Calculated properties

Compound & Symmetry & System & Functional & Remark & Result \\
\hline
tetragonal FeCo$_{5}$Al$_{4}$ & P4/mmm & (1 1 0) surface plane, film thickness 6.0 Å & PET-OMat-S (machine-learned potential) & - & surface energy σ 2.1 J m-2 \\
rhombohedral MgLa$_{2}$GeO$_{6}$ & R-3 & Ta-for-La substitution, 1 out of 6 & HSE06 & - & calculated maximum gap around the Fermi energy 3.455 eV; calculated ε(lowest unoccupied) − ε(highest occupied) 3.455 eV \\
Mo3ReS6Te2 & P1 & I substituting for S (site 6 of 6), 1 in 12 & rVV10 & - & near-Fermi-level density of states (DOS, window half-width ≈ 0.4 eV) 0.283 states/eV per atom \\
monoclinic Sn$_{5}$Ge$_{4}$Si$_{3}$ & Cm & neutral Si-on-Sn antisite defect (next to 1 Ge, 1 Si and 2 Sn), 36-atom simulation cell, with respect to the elemental phases & PBEsol & - & energy of formation -0.3 eV \\
orthorhombic Y$_{2}$Co$_{2}$Zn & Immm & (1 0 0) surface plane, film thickness 8.1 Å & HSE06 & - & E$_{vac}$ − E$_{F}$ 3.3 eV \\
tetragonal Sr$_{2}$Ir$_{2}$InSi & P4mm & Ba-for-Sr substitution (9-fold site), 1 out of 8 & BEEF-vdW & - & substitution energy 0.2 eV \\
cubic Sc$_{2}$IrCo & Fm-3m & (1 1 0) surface plane, film thickness 11.1 Å & HISS & - & net magnetization 0.2 μB per atom \\
triclinic CuMnGaS$_{3}$ & P1 & neutral Cu-on-S antisite defect (next to 2 Cu, 1 Ga and 1 Mn), simulation box of 36 atoms & r²SCAN & doubtful & calculated maximum gap around the Fermi energy 0.616 eV \\